Simulation summary

According to DFT-r2SCAN, an O atom (bonded to 1 In and 2 Ga; 2.35 Å from the defect) at an O vacancy holding one H (charge -1; as H on metal; the missing O was bonded to 2 In, 1 Ga and 1 Zn; nearest metals In at 1.7 Å, Ga at 2.0 Å, In at 2.4 Å, Zn at 2.7 Å and Zn at 3.4 Å) in low-density amorphous InGaZnO4 (4.75 g/cm³) (remark: such values missed their lab check; a learned potential made the glass; it may ionize in a larger cell; metals trap two of the electrons, and in HSE06 such forms are almost never as stable as charge +1) has a ¹⁷O quadrupole coupling C_Q (eQV_zz/h) of -5.76 MHz and an EFG asymmetry parameter η of 0.64. At the HSE06 on r2SCAN geometries level, an O atom (bonded to 1 Ga and 3 Zn; 3.32 Å from the defect) at interstitial H (charge -1; as H on metal; nearest metals Zn at 1.6 Å, Zn at 1.7 Å, Zn at 2.7 Å, Zn at 2.9 Å and Zn at 3.0 Å) in amorphous Ga-Zn oxide (Ga:Zn = 1:5) (remark: such values missed their lab check; a learned potential made the glass; usually not the lowest form at this charge; includes a lasting rearrangement of the glass) shows a ¹⁷O quadrupole coupling C_Q (eQV_zz/h) of -2.89 MHz. According to rev-vdW-DF2//r2SCAN+rVV10, the etch step (*Ge)GeCl3 + HF(g) + H2O(g) → *GeH + GeCl3F(g) + H2O(g) (HF breaking the last Ge-Ge back bond, with H2O as the proton's relay) on Ge(111) with a single hydrogen atom chemisorbed on each first-layer germanium atom (simulation box with 1.25 nm² in-plane area) (remark: r2SCAN+rVV10 missed its lab check on barriers) has an activation barrier relative to the adsorbed reactants of 2.35 eV, an energy of the transition state with respect to the infinitely separated reactants of 1.50 eV and an energy barrier for the back reaction from the adsorbed product complex of 1.34 eV. At the DFT (LDA) level, polar orthorhombic (Pca21) Hf0.5Zr0.5O2 with Sc on 6.25% of the cation sites and H on 3.12% of the anion sites (stress-free, one quasi-random Hf15Zr15Sc2O62H2 cell, uniform polarization reversal through the tetragonal structure) (remark: the same calculation in r2SCAN+rVV10 missed its lab check; real films switch at far lower fields) shows an intrinsic Ec from the steepest slope of the path (forward) of 13.0 MV/cm and an intrinsic coercive field for backward switching, from the steepest slope of the energy path of 12.6 MV/cm. According to r2SCAN on r2SCAN+rVV10 geometries, the reaction Si-C + HBr → Si-Br + H-C of one molecule with one Si-C bond in organosilicate glass (SiCOH) with 25% of the bridging O atoms replaced by CH2 (Si32C16O48H32 supercell) (for one representative 1.84 Å Si–C bond, attacked Si coordinated by 3 O and 1 C, leaving C by 2 H and 2 Si, at 110°, 110° and 110° to the breaking bond) (remark: the same calculation in r2SCAN+rVV10 missed its lab check on reaction energies; the glass is a bond-switching model) has a ΔEr with respect to the isolated gas molecule and the empty glass host (exothermic if < 0) of 0.67 eV. According to RPBE//rev-vdW-DF2, RuOF4(ads) → RuOF3(ads) + F(ads) on Ru(0001) at a C2H5 precoverage of 4.9 nm⁻² (slab area 1.02 × 10⁻¹⁴ cm² per cell) (remark: the layer has a lower arrangement that the search missed; the layer rearranges into a higher form than its reference, and a lower one may exist; the search may have missed a lower arrangement of the layer; the barrier may be far too high, as the top wasn't joined to the reactant; no saddle, as the path falls straight to the products) has an energy barrier of the proposed pathway from the adsorbed reactant of 0.19 eV. According to HSE06 (relaxed in HSE06), substitutional F on the O site in amorphous Ga-Zn-O (Ga:Zn = 2:1) (3-fold O site, pre-defect distances 1.81/1.88 Å to Ga and 1.99 Å to Zn) (remark: a learned potential made the glass; not checked against measurements; one site in one model; includes a lasting rearrangement of the glass) has a Fermi level, counted upwards from the conduction band minimum, at which the ion takes two electrons and parts into a neutral O vacancy and a distant ion (charge +1) of -0.07 eV. According to DFT-HSE06, an added N atom (bonded to 2 O at 1.23 Å and 1 In at 2.29 Å; 1.8 Å into the amorphous Al2O3 from the interface) at an O vacancy with added N (charge +5; 1.8 Å into the amorphous Al2O3 from the interface) in a stack of all-amorphous Al2O3-on-InGaZnO4 stack (remark: one small model of the interface; includes a wider rearrangement of the stack; an unsure alignment; atoms move off their sites) has a ground-state N partial charge from intrinsic atomic orbitals of 0.37 e. At the r2SCAN ΔSCF on r2SCAN+rVV10 geometries level, a Sb atom (in C5H14OSbSeSi; bonded to O and Se, and to O of the surface) of the adsorbed product of the step O-Sb(OEt)2* + Se(SiMe3)2 → O-Sb(OEt)(Se(SiMe3))* + SiMe3(OEt) (earlier: Sb(OEt)3 binds at O-H and loses OEt as EtOH) on α-cristobalite SiO2(101) slab with single (Q3) silanols at a coverage of 4.9 nm⁻² (surface concentration Γ = 0.61 nm⁻²) (remark: not checked against measurements; the product may have lower forms; less sure, as electrons probably drifted into a level that the hole pulls down) shows a core-level Sb 3d5/2 binding-energy shift (relative to Sb bonded to 3 O in gaseous Sb(OEt)3) of -0.02 eV and a final-state (screening) part of the Sb 3d5/2 shift (relative to Sb bonded to 3 O in gaseous Sb(OEt)3) of -0.97 eV. At the r2SCAN on r2SCAN+rVV10 geometries level, 2H-phase WSe2 (P63/mmc) with 2.08% Br-for-Se substitution (dopant concentration 6.7×10²⁰ cm⁻³) (bulk layered host at its undoped r2SCAN+rVV10 lattice constants, regularly spaced neutral dopants, without spin-orbit effects) (remark: not checked against measurements) shows a computed host Eg without dopants of 1.136 eV. According to r2SCAN+rVV10, the reaction Sn* + F* + CF3COOH(g) → Sn(CF3COO)* + HF(g) at a top Sn atom (originally bonded to 6 F) on SnF4(001) (1.65 nm² cell) (remark: not checked against measurements) has a reaction energy of the ligand's uptake of 0.08 eV. At the rev-vdW-DF2 level, an ordered monolayer of the phosphonic acid C6H6F9O3P (R-PO(OH)2 → RPO3H* + H*, R = 1H,1H,2H,2H-perfluorohexyl, H* on a surface anion) on bare rutile SnO2(110) (coverage 1.86 molecules nm⁻², 2 per surface cell) (remark: sensitive to the slab's thickness; protons moved, so the layer isn't quite the equation's product) shows a n(gauche) for the tail bonds of 1 per cell, an avg. no. of bonds to substrate of 2 per molecule and an average length of the bonds between the molecule's oxygen and surface tin of 2.06 angstrom.